We ran TPSS on a 2D form of magnesium bromide and found that its mh* (harmonic average over directions) is 1.534 m0.
When niobium pentoxide (P2/m) (-3% uniaxial strain along [010]) is calculated with GGA-PBE, the mh* (harmonic average over directions) is 1.780 m0, the strain energy per atom is 12.32 meV/atom and the σ (uniaxial, tension positive) is -8.225 GPa.
We ran GGA-PBE on V2TaMoO8 (Cmmm) (-0.75% uniaxial strain along [100]) and found that its lattice parameter along the a axis is 6.557 angstrom, its b is 6.712 angstrom, its unit-cell parameter c is 5.965 angstrom, its ρ_calc is 6.411 g cm⁻³, its mean nearest-neighbour distance is 1.979 angstrom and its d_min(Mo–first shell) is 1.959 angstrom.
As measured, Cr2AlC (MAX phase, P63/mmc) at ambient pressure has a band gap of 0 eV (a metal, no gap). When chromium aluminum carbide MAX phase (P63/mmc) (at 3 GPa) is calculated with GGA-PBEsol, the computed bandgap is 0.00 eV.
We ran r²SCAN on AlInGa6Sb8 (F-43m) and found that its formation enthalpy is -0.22 eV atom⁻¹.
When CoNiAu2Sn4 (C2/m) is calculated with WC (remark: without LO-TO splitting), the highest-frequency Γ mode without LO–TO splitting is 237 cm^-1.
When B8 manganese(II) oxide is calculated with GGA-PBE, the total magnetic moment per atom is 0.00 Bohr magnetons per atom.
We ran GGA-PBEsol on CaHfFe4 (F-43m) and found that its electronic density of states near the Fermi level (within about 0.2 eV) is 0.788 states/eV per atom, its near-EF spin polarization is 21.74 % and its max. atomic spin moment ms is 1.628 μB.
We ran GGA-PBE on HgZnSeTe (R3m) (+2% uniaxial strain along [11-20], other dimensions held) and found that its strain energy per atom is 2.499 meV/atom and its σ (uniaxial, tension positive) is 1.325 GPa.
We ran GW (G₀W₀@PBE) on TiSiO4 (F-43m) and found that its computed bandgap is 7.17 eV.
We ran r2SCAN+rVV10 on AuSbCl2I2 (P3m1) (at 3 GPa) and found that its computed bandgap is 0.00 eV.
We ran GGA-PBEsol on ordered ZnS0.5Se0.5 (P-4m2) and found that its average volume per atom is 20.8 Å^3/atom.